DFT results

crystal; case; method; remark; isotropic ⁹³Nb hyperfine coupling a [MHz]
monoclinic zirconium oxide; niobium–lanthanum complex (Nb_Zr–La_Zr), charge -1, spin 1/2, about C1 symmetry, nucleus: Nb with 7 O at 1.98 to 2.29 Å, part of the defect and with the most spin; HSE; "transition-metal guests' couplings missed their lab check; much of the isotropic part may be the PAW potential's error; the PAW potential put a test molecule's isotropic part far off; the orbital term is left out, and may be large"; -253